Calculations on the Ge_Ga defect in Zn2Ga (No. 139) (1 in 9) with optPBE-vdW (remark: doubtful: the cells may differ in a second way, such as a distortion that only some of them made, so their differences needn't come from the stated change) yield a density of states N(E) averaged over approximately E_F ± 0.4 eV of 0.275 states/eV per atom.
With PBEsol, we obtain for ScCu3Ag2 (No. 160) a density of states N(E) averaged over approximately E_F ± 0.4 eV of 0.541 states/eV per atom.
Calculations on a 2D sheet of GeTiTe3 with r2SCAN (remark: doubtful: a missing or small moment may come from starting with too little spin, or none) yield a density of states N(E) averaged over approximately E_F ± 0.4 eV of 0.710 states/eV per atom.
Calculations on HfRhAs (No. 62) with r2SCAN+D3(BJ) yield a density of states N(E) averaged over approximately E_F ± 0.4 eV of 0.213 states/eV per atom.
Calculations on the Pb_Ge defect (site 1 of 3) in HfCo6Ge4Si2 (No. 149) (1 in 12) with HISS (remark: doubtful: the cells may differ in a second way, such as a distortion that only some of them made, so their differences needn't come from the stated change) yield a density of states N(E) averaged over approximately E_F ± 0.4 eV of 0.281 states/eV per atom.
Calculations on the Cd_Al defect in MgTi2Ir2Co2Al (No. 115) (1 in 4) with PBEsol yield a density of states N(E) averaged over approximately E_F ± 0.4 eV of 0.454 states/eV per atom, a spin polarisation in the vicinity of the Fermi level of 32.04 %, a net magnetic moment of the simulation cell (spin only) of 2.924 μ_B and a highest spin magnetic moment among all atomic sites of 0.472 μ_B.
Calculations on the Al_Ti^{×} defect in TiAl7 (No. 10) (32-atom cell) with r2SCAN yield a density of states N(E) averaged over approximately E_F ± 0.4 eV of 0.425 states/eV per atom.
Calculations on the Zr_Y defect in YCoGe (No. 129) (1 in 8) with r2SCAN yield a density of states N(E) averaged over approximately E_F ± 0.4 eV of 0.778 states/eV per atom.
Calculations on the Re_Mo defect in MoAl5 (No. 15) (1 in 6) with PBEsol yield a density of states N(E) averaged over approximately E_F ± 0.4 eV of 0.293 states/eV per atom.
Calculations on the Zn_Cu^{×} defect (14-fold site) in TaCu3Zn2 (No. 123) (24-atom cell) with r2SCAN yield a density of states N(E) averaged over approximately E_F ± 0.4 eV of 0.366 states/eV per atom.
With SOGGA, we obtain for the Nb_Al defect in Heusler TiCo2Al (12.5% Nb) a density of states N(E) averaged over approximately E_F ± 0.4 eV of 0.656 states/eV per atom, a spin polarisation in the vicinity of the Fermi level of 30.21 %, a net magnetic moment of the simulation cell (spin only) of 9.591 μ_B and a highest spin magnetic moment among all atomic sites of 0.678 μ_B.
Calculations on the Va_F^{×} defect (next to 1 In) in Ag2InNiF8 (No. 10) (24-atom cell) with rVV10 yield a density of states N(E) averaged over approximately E_F ± 0.4 eV of 0.394 states/eV per atom, a spin polarisation in the vicinity of the Fermi level of 1.69 %, a net magnetic moment of the simulation cell (spin only) of 3.014 μ_B and a highest spin magnetic moment among all atomic sites of 1.453 μ_B.